Calculated properties

r2SCAN+D3(BJ)-ATM predicts that Sc$_{3}$TiSn$_{2}$N$_{2}$ (space group P3m1, No. 156) (ε$_{biax}$ = +0.8% in the (0001) plane) has a density of states within about 0.2 eV of the Fermi level of 0.390 states/eV per atom, an energy relative to the unstrained cell of 1.870 meV/atom and a mean in-plane stress, positive in tension of 2.240 GPa.
optB88-vdW predicts that CrMoIr2 (space group P2/m) has a density of states within about 0.2 eV of the Fermi level of 0.802 states/eV per atom.
DFT (LDA) predicts that Ti5Ru3 (space group P4/mmm) has a density of states within about 0.2 eV of the Fermi level of 0.727 states/eV per atom.
r2SCAN-L gives Ti$_{6}$RuTeSe (space group P-6, No. 174) a density of states within about 0.2 eV of the Fermi level of 1.021 states/eV per atom.
HSEsol predicts that K$_{2}$ZrTaO$_{6}$ (space group Fm-3m, No. 225) (ε$_{biax}$ = +1.5% in the (001) plane) has a density of states within about 0.2 eV of the Fermi level of 0.440 states/eV per atom, an energy relative to the unstrained cell of 7.936 meV/atom and a mean in-plane stress, positive in tension of 6.085 GPa.
MS-PBEl predicts that Hf2SnO (space group Fdd2) (at 2 GPa) has a density of states within about 0.2 eV of the Fermi level of 0.270 states/eV per atom.
BEEF-vdW gives Au$_{2}$CuIn$_{4}$ (space group R-3m, No. 166) a density of states within about 0.2 eV of the Fermi level of 0.425 states/eV per atom.
DFT-PBEsol gives Hf$_{5}$MoCo$_{4}$ (space group P4/mmm, No. 123) ([100]–[001] shear strain: +3%) a density of states within about 0.2 eV of the Fermi level of 0.914 states/eV per atom, a spin polarisation near the Fermi level of 1.43 %, a largest spin moment on one atom of 0.632 μB, an energy relative to the unstrained cell of 2.375 meV/atom and a shear stress of 1.653 GPa.
DFT-PBEsol predicts that Sr$_{2}$PtLi (space group R3m, No. 160) (using the Sr$_{2}$PtZn cell parameters) has a density of states within about 0.2 eV of the Fermi level of 0.657 states/eV per atom.
DFT-r2SCAN predicts that TaNb$_{2}$W$_{3}$Al$_{2}$ (space group C2, No. 5) (using the TaMo$_{2}$W$_{3}$Al$_{2}$ cell parameters) has a density of states within about 0.2 eV of the Fermi level of 0.901 states/eV per atom.
DFT-PBEsol predicts that TaMo$_{2}$ (space group Cmmm, No. 65) has a density of states within about 0.2 eV of the Fermi level of 0.492 states/eV per atom.
DFT-HSE06 gives Ca2Pd2Zn (space group Immm) (+1.8% shear strain between [010] and [100]) a density of states within about 0.2 eV of the Fermi level of 0.323 states/eV per atom, an energy relative to the unstrained cell of 0.816 meV/atom and a shear stress of 0.666 GPa.